DFT results

- Pb₃Zn₃S₂Se₄ (Cm, #8), lattice fixed to that of Cd₃Zn₃S₂Se₄: HSEsol calculated Eg 1.67 eV
- PdRh₃Ni₄As₂P₂ (Fmm2, #42): DFT-PBEsol calculated Eg 0.00 eV
- SrCaMg₄Al₄N₈ (P1, #1), (001)-plane biaxial strain: +2.25%: vdW-DF2 atomic volume 13.2 A^3/atom
- CrIrGa (P3m1, #156): DFT-HSE06 D(E) averaged from about 0.2 eV below to about 0.2 eV above EF 0.286 states/eV per atom, spin polarization near EF 41.21 %, polycrystalline shear modulus in the Voigt-Reuss-Hill approximation 68.46 GPa, Hill-averaged Young's modulus 182.5 GPa, elastic constant C11 312.6 GPa, elastic constant C12 163.5 GPa
- Cs₂TaBr₆ (Fm-3m, #225): PET-MAD-S 1.6 (machine-learned potential) (remark: without LO-TO splitting) highest optical phonon frequency at Γ 204 cm⁻¹
- CsZnCoH6 (P312): DFT (LDA) bulk modulus K 45 GPa
- SnTe₂ (P6₃mc, #186): r2SCAN+D3(BJ) atomic volume 31.7 A^3/atom
- SrVFeP2 (I-4m2): DFT (LDA) calculated Eg 0.00 eV